First-principles data

Within DFT-r2SCAN, the potassium thallium fluoride KTl3F4 in No. 6 is found to have an average nearest-neighbor distance around Tl (CN = 4) of 2.576 Å.